DFT results

crystal; symmetry; experiment; functional; result
PbI2 (lead diiodide); C2/m; PbI2 (CdI2 type, P-3m1): formation enthalpy = -175 kJ/mol; r2SCAN+rVV10; ΔH_f -0.72 eV atom⁻¹
PbCl2 (lead dichloride); P-3m1; PbCl2 (phase not stated): refractive index = 2.2 (yellow light); r2SCAN, of the electrons alone, at long wavelengths; "birefringence Δn 0.302; optical refractive index 1.965"
BiCdBaP; P4/nmm; -; r2SCAN+rVV10; average volume per atom 29.2 Å^3/atom
CsH2F3; C2; -; r2SCAN; ΔH_f -2.19 eV atom⁻¹
InNa7S3; I4/mmm; -; PBEsol; magnetization M 0.00 μB/atom
LiAlSi; F-43m; -; HSE06; ΔH_f -0.25 eV atom⁻¹
Rb2AuSb; Cmcm; -; r2SCAN+rVV10, averaged at 300 K; average effective mass of holes 2.15 mₑ
RbSnAs; P63mc; -; r2SCAN; average volume per atom 33.7 Å^3/atom
NbOsSb; F-43m; -; r2SCAN; average volume per atom 19.9 Å^3/atom
Ba3LaP3; R3c; -; r2SCAN+rVV10; "highest hole effective mass in any crystal direction 0.60 mₑ; splitting between the top two valence bands at the VBM 0.00 eV; closest approach in energy of the next band to the lowest conduction band in the vicinity of the CBM 0.00 eV; minimum VB1–VB2 splitting over states near the VBM 0.00 eV; p-type Fermi surface complexity factor N_v*K* 2.0"
KNa5H5F; C2/m; -; HSE06; theoretical band gap 4.56 eV
CaZn2P2; P-3m1; -; r2SCAN, of the electrons alone, at long wavelengths; "birefringence Δn 0.059; optical refractive index 3.106"
Bi2Te3 (dibismuth tritelluride); P-3m1; -; r2SCAN with spin-orbit coupling; E_inv (r2SCAN, negative for inverted bands) -0.06 eV
W2Nb3TiO7; Pmmm; -; r2SCAN; magnetization M 0.00 μB/atom
Ba5Sb2Te5F6; Cm; -; rev-vdW-DF2; magnetization M 0.00 μB/atom
TbSc4S5; R-3m; -; anisotropic Eliashberg theory in PBEsol; anisotropic Eliashberg T_c 5.7 K